{"compound": "Ba2GaSbAs", "space_group": "P21/m", "method": "r2SCAN+rVV10", "universal anisotropy index A^U": 0.86}
{"compound": "Ca2MgGe2", "space_group": "P4/mbm", "method": "r2SCAN meta-GGA", "mean-field transition temperature T_MF [K]": 42, "paramagnetic Curie–Weiss temperature [K]": 42, "magnon energy bandwidth [meV]": 204}
{"compound": "MgFe6Sn6", "space_group": "P6/mmm", "method": "r2SCAN + SOC", "anisotropy constant K [MJ/m³]": -1.12, "magnetic anisotropy energy (MAE) [meV per magnetic atom]": -0.26}
{"compound": "SmVO3", "space_group": "P21/c", "method": "r2SCAN+U", "electron DOS effective mass [m_e]": 5.9, "effective conduction band density of states (300 K) [cm^-3]": 3.6e+20, "energy distance to the next-lowest conduction band with the same spin orientation [eV]": 0.06, "effective hole mass [m_e]": 8.4, "effective hole mass for density of states calculations [m_e]": 15, "hole effective density of states (Nv) at 300 K [cm^-3]": 1.4e+21}